Task: estimate the GGA-PBE result for Pb2OTe [R-3m].
Answer: energy of formation -0.55 eV/atom

Q: What does GGA-PBE give for MgCdZn4O6 [No. 156] (remark: doubtful: it includes the strain energy of another functional's geometry)?
A: The energy of formation is -1.52 eV/atom.

Task: estimate the r²SCAN result for Pb2TiSnO6 [No. 99] (remark: doubtful: it includes the strain energy of another functional's geometry).
Answer: energy of formation -2.12 eV/atom

Q: What does r2SCAN+rVV10 give for As4SeS [No. 164]?
A: The energy of formation is -0.03 eV/atom.

Task: estimate the GGA-PBEsol result for TiTaAg2 [P2/m] (remark: doubtful: it includes the strain energy of another functional's geometry).
Answer: energy of formation 0.22 eV/atom

Q: What does GGA-PBEsol give for Ga5As3Sb2 [No. 44] (remark: doubtful: it includes the strain energy of another functional's geometry)?
A: The energy of formation is -0.21 eV/atom.

Q: What does PBE+D3(BJ) give for Bi5SbTe6 [No. 156]?
A: The energy of formation is -0.18 eV/atom.

Task: estimate the LDA result for Al4TeSeS2 [No. 156].
Answer: energy of formation -0.68 eV/atom